First-principles data

We ran r2SCAN+D3(BJ) on Se(As) (site 5 of 6) in monoclinic GaB5As6 (Cm, no. 8) (1 in 18) and found that its energy of substitution is 1.68 eV.
We ran r²SCAN on Rh3Al (P63/mmc) and found that its lattice parameter along the a axis is 5.405 angstrom and its lattice constant c is 4.332 angstrom.
When a (0001) film of VSi2 (about 8 Å thick, with W for the outermost V) is calculated with PBEsol, the mean nearest-neighbour distance is 2.469 angstrom, the distance between the outermost atomic planes is 6.609 angstrom and the substituent–host NN distance in the slab is 2.433 angstrom.
When rhombohedral TiKSe2 (R3m, no. 160) is calculated with MACE-MPA-0 (machine-learned potential), the second-order elastic constant C44 is 26.10 GPa, the ν_VRH is 0.261, the vL (polycrystal) is 4.219 km s⁻¹, the vt (polycrystal) is 2.400 km s⁻¹ and the Debye temperature ΘD from the average sound velocity is 273.8 K.